Calculated properties

With a mean-field microkinetic model on r2SCAN+rVV10//rev-vdW-DF2 (worse than guessing on published processes), we obtain for thermal ALD of ruthenium on the (101̄1) face of ruthenium by successive exposures to [Ru(η⁴-C(CH2)3)(CO)₃], O₂ and H₂ (doses: 10 Pa for 2 s then 100 Pa for 10 s then 100 Pa for 10 s, with 5 s purges, tmm: trimethylenemethane) (remark: this model missed its lab check; the model has no sink for the precursor's carbon, so any that stays limits growth; saturation is unsure, as dense layers rebuild the surface; self-limited growth) a net growth per cycle (GPC) of Ru at 100 °C of 1.8 atoms/nm², a net growth per cycle (GPC) of Ru at 200 °C of 3.5 atoms/nm², a net growth per cycle (GPC) of Ru at 300 °C of 3.9 atoms/nm² and a net growth per cycle (GPC) of Ru at 400 °C of 4.1 atoms/nm².